First-principles data

At the HSE06 level, Ge$_{\mathrm{Si}}$ (site 5 of 5) in CoPtNi$_{2}$Si$_{5}$ (P3m1) (on 1 of 20 sublattice sites) shows a N(E) within ~0.4 eV of E$_{F}$ of 0.276 states/eV per atom.
At the r2SCAN level, Sn$_{\mathrm{Pd}}^{×}$ in Pd$_{2}$CuSn (P4/mmm) (supercell of 32 atoms) shows a N(E) within ~0.4 eV of E$_{F}$ of 0.415 states/eV per atom.
At the HSE06 level, Mg5PdAl (P4/mmm) shows a N(E) within ~0.4 eV of E$_{F}$ of 0.301 states/eV per atom.
According to PBEsol, LaRh$_{4}$Ge$_{2}$ (P4$_{2}$/mnm) has a N(E) within ~0.4 eV of E$_{F}$ of 0.698 states/eV per atom.
At the SG4 level, Ca$_{6}$Zn$_{5}$Ga (Cmmm) shows a N(E) within ~0.4 eV of E$_{F}$ of 0.623 states/eV per atom.
According to HSE06, Ta$_{\mathrm{In}}$ in rock-salt indium(III) arsenide (Fm-3m) (on 1 of 16 sublattice sites) has a N(E) within ~0.4 eV of E$_{F}$ of 0.375 states/eV per atom.
At the rev-vdW-DF2 level, TiW$_{3}$ (Fm-3m) shows a N(E) within ~0.4 eV of E$_{F}$ of 0.821 states/eV per atom.
At the PBEsol+SOC level, PtCoO$_{2}$ delafossite shows a N(E) within ~0.4 eV of E$_{F}$ of 0.291 states/eV per atom.
At the r2SCAN level, V$_{\mathrm{Cu}}^{×}$ (next to 6 Al, 4 Cu and 2 Ni) in NiCu$_{5}$Al$_{4}$ (Cm) (supercell of 30 atoms) shows a N(E) within ~0.4 eV of E$_{F}$ of 0.319 states/eV per atom.
At the MS-PBEl level, Y$_{\mathrm{Pt}}$ in Pt (platinum) (I4/mmm) (on 1 of 36 sublattice sites) shows a N(E) within ~0.4 eV of E$_{F}$ of 1.374 states/eV per atom.
At the PBEsol level, ordered K$_{0.5}$Na$_{0.5}$TcCl$_{6}$ (R-3m) shows a N(E) within ~0.4 eV of E$_{F}$ of 0.818 states/eV per atom.
At the PBEsol level, Fe substituting for In in rock-salt InP (Fm-3m) (25% Fe) shows a N(E) within ~0.4 eV of E$_{F}$ of 0.681 states/eV per atom, a degree of spin polarisation around E$_{F}$ of -28.40 %, a net spin magnetisation per cell of 2.078 Bohr magnetons and a max. atomic spin moment m$_{s}$ of 1.985 Bohr magnetons.